First-principles data

According to r2SCAN, AgRhGeS4 [Imma] has a formation energy of -0.49 eV per atom. According to r2SCAN, Pb2LaTaO6 [R-3] has a formation energy of -2.57 eV per atom. At the HSE06 level, Sr2CdGeN [P2_1/m] shows a formation energy of -0.41 eV per atom. At the PET-OMat-S (machine-learned potential) level, BeSiP2 [Amm2] shows a formation energy of -0.32 eV per atom. At the PBEsol level, Sr3Ru2Se7 [I4/mmm] shows a formation energy of -0.91 eV per atom. At the PBEsol level, Ti3Cu2In3 [P-62m] shows a formation energy of -0.17 eV per atom. According to PET-OMAD-S (machine-learned potential), Cd6LaSc [P4/mmm] has a formation energy of -0.22 eV per atom. At the r2SCAN level, La2Ni2Au3 [C2/m] shows a formation energy of -0.60 eV per atom. According to r2SCAN, Ga7P2N2Sb3 [R3m] has a formation energy of -0.05 eV per atom. At the WC level, TlAlF6 [R-3] (remark: doubtful: it includes the strain energy of another functional's geometry) shows a formation energy of -2.62 eV per atom. According to SevenNet-l3i5 (machine-learned potential), FePt2Rh [I-4m2] has a formation energy of -0.07 eV per atom. At the PBEsol level, ZrV2C [Cmcm] shows a formation energy of -0.36 eV per atom. According to r2SCAN, Au2CuPbS4 [I-42m] (remark: doubtful: it includes the strain energy of another functional's geometry) has a formation energy of -0.10 eV per atom. According to r2SCAN-L, Sn3CdS2Se2 [R-3m] (remark: doubtful: it includes the strain energy of another functional's geometry) has a formation energy of -0.47 eV per atom. At the PBEsol+D3(BJ) level, Ga4Al2As3Sb3 [P3m1] (remark: doubtful: it includes the strain energy of another functional's geometry) shows a formation energy of -0.15 eV per atom. According to r2SCAN+rVV10, BaB2F8 [P-3m1] has a formation energy of -3.46 eV per atom.